PBEsol ΔSCF on r2SCAN+rVV10 geometries gives a surface Hf atom (bonded to 5 O and 2 Cl; 2.3 Å below the surface's top heavy atom; one of 3 alike) of chlorinated monoclinic HfO2(-111), with 2.3 terminal Cl and 6.9 bridging Cl per nm² (remark: its lab check passed, but had no case like this; less sure for a transition metal in a compound) an EB(Hf 4f7/2) − EB(substrate Hf 4f7/2) of -0.34 eV.